| Formula | Symmetry | Case | Method | Remark | Result |
|---|---|---|---|---|---|
| Nb2Pt9Au | P4/mmm, #123 | Ta incorporated on the Nb sublattice, 1/8 substitution | DFT-PBEsol | - | substitution energy E_sub -0.3 eV |
| NbSeSI2 | P-1, #2 | - | optB88-vdW | doubtful: it includes the strain energy of another functional's geometry | formation energy from the elements -0.8 eV per atom |
| LaPdNiSb2 (100) surface | P4/nmm, #129 | 9.1 Å slab | hybrid DFT (HSE06) | doubtful: it includes the strain energy of another functional's geometry | surface energy σ 0.9 J m-2 |
| perovskite lanthanum lutetium oxide | - | - | HSEsol | - | 50th-percentile optical transition energy 10.59 eV |